Computed values

arsenic oxide trifluoride (AsOF<sub>3</sub>) (P1), electrons as charge carriers by HSE06 with spin–orbit coupling → max. power factor/τ (T = 300 K) 3.8 ×10¹⁰ W/(m K² s), max. power factor/τ (T = 600 K) 10 ×10¹⁰ W/(m K² s), max. power factor/τ (T = 900 K) 19 ×10¹⁰ W/(m K² s)